compound, case, theory, remark, binding energy relative to the free atom (positive = bound) [eV]
single In adatom on α-cristobalite SiO2(101) with 4.9 single silanols per nm², no chemical reaction with the support, r2SCAN+rVV10, this method missed its lab check, 0.69
"a single Ta adatom on TiN(111), with a full layer of NH in the places of the next N", including any reaction with the surface, r2SCAN+rVV10, "this method missed its lab check; it reacts with the surface, and a lower structure may well be missing; an idealized termination", 8.35